[r2SCAN+rVV10] Sc3Ni2Ir [P-3m1]: V/N = 15.8 Å^3/atom
[the study of a defect (r2SCAN, against HSE06's band edges)] pyrochlore Y2Ge2O7, vanadium at the Y position: defect formation energy for a midgap Fermi level, minimized over the allowed atomic chemical potentials = 0.74 eV
[r2SCAN+U] Mo2MgLa4O12 [C2/m, monoclinic], neutral Mo vacancy (V_Mo): total magnetic moment difference (cell with one vacancy minus perfect cell) = 0.00 μB
[r2SCAN+rVV10] La2CuTe4 [P21]: heat of formation = -1.37 eV/atom
[DFT (r2SCAN)] O3-TiNaO2 [R-3m, rhombohedral]: elongation of the crystal's equilibrium form = 1, ECS flatness = 1.09, average surface energy of the equilibrium crystal shape = 0.832 J m-2, E_form (5 nm NP) = -2.624 eV/atom, sphericity of the Wulff shape = 0.84
[DFT (r2SCAN)] Ag2VO6As [P-1, triclinic]: shear modulus = 23 GPa, elastic modulus (E) = 62 GPa
[DFT (r2SCAN)] SrGeSe2 [Pmc2_1, orthorhombic]: crystallographic density D_x = 5.01 g/cm3, energy relative to competing phases = 50 meV atom⁻¹, E_coh = 3.96 eV/atom
[DFT (r2SCAN)] Nb11Ga4 [P2/m]: magnetic moment = 0.00 μB/atom
[the study of a defect in HSE06 (with r2SCAN's lattice and size correction)] Sm2As4O9 [P-1], Zr on As's site (remark: 4f levels left out): donor level below the CBM (HSE06) = 1.41 eV, defect acceptor ionization energy E_A − E_V calculated with HSE06 = 3.25 eV, HSE06 energy separation between the deepest defect level and the nearest band edge = 1.41 eV
[r2SCAN+rVV10] Cs2HgSnTe4 [I-42m]: minimum site-exchange energy of two unlike atoms = 0.57 eV
[hybrid DFT (HSE06)] pseudobrookite Ti2MgO5: calculated smallest direct band-gap energy E_g,dir = 4.53 eV [experiment: band gap = 3.4 eV (pseudobrookite)]
[r2SCAN+rVV10] NiLaGe2 [Cmcm, orthorhombic]: bulk elastic modulus = 105 GPa
[DFT (r2SCAN)] Co10FeB3 [Fm-3m, cubic]: V/N = 9.9 Å^3/atom
[r2SCAN+rVV10] ZnBa3O4 [R-3c, rhombohedral]: crystallographic density D_x = 6.12 g/cm3, energy relative to competing phases = 29 meV atom⁻¹, E_coh = 5.04 eV/atom
[DFT (r2SCAN)] Ni6WTi [Pmm2, orthorhombic]: heat of formation = -0.25 eV/atom
[r2SCAN+rVV10] Pt3Ca2O8 [R-3m, rhombohedral]: heat of formation = -1.58 eV/atom
[r2SCAN+rVV10] (1-22)-oriented Ga5Ba3CsSe10Cl2 surface [P1, triclinic] (remark: perhaps lowered by a distortion): surface energy γ = 0.52 J m-2
[DFT (r2SCAN)] Au16Pd40Ta8B [Pmmm, orthorhombic], NSP calculation: heat of formation = -0.31 eV/atom
[r2SCAN+rVV10] (130)-oriented MnAsS3 surface [C2/m, monoclinic] (remark: perhaps lowered by a distortion): surface energy γ = 0.41 J m-2
[DFT (r2SCAN)] Pd3LaS4 [Pm-3n, cubic]: V/N = 19.4 Å^3/atom
[DFT (r2SCAN)] Ba8HfW16O72Te7 [Cm, monoclinic]: crystallographic density D_x = 6.70 g/cm3, energy relative to competing phases = 12 meV atom⁻¹, E_coh = 5.92 eV/atom
[r2SCAN+rVV10] Ti2PbO6 [Pbcn, orthorhombic]: magnetic moment = 0.00 μB/atom
[DFT (PBEsol)] InIrY4 [F-43m, cubic]: shear modulus = 33 GPa, elastic modulus (E) = 85 GPa
[the study of a defect in DD-RSH-CAM (with r2SCAN's lattice and size correction)] MgCa2O3 [P-3m1, trigonal], O vacancy (V_O): DD-RSH-CAM depth of the defect's deepest level from the nearer band edge = 3.64 eV, anion vacancy donor level below the conduction band minimum (DD-RSH-CAM) = 2.57 eV